Calculated properties

Compound; Space group; System; Functional; Remark; Result
Ti3Ga; Pmmn; -; DFT (r2SCAN); -; calculated E_g 0.0 eV
Na5Li3S4; Pm; -; MACE-MPA-0+D3(BJ) (machine-learned potential); -; enthalpy of formation -1.3 eV/atom
CuPt7Ge2; Cm; -; DFT (r2SCAN); without LO-TO splitting; highest optical phonon frequency at Γ 263 1/cm
Sc3ZnC; P63/m; on the lattice of Sc3ZnO; DFT (r2SCAN); -; "average nearest-neighbor distance 2.317 angstrom; avg. NN distance at the C site (6 neighbors) 2.204 angstrom"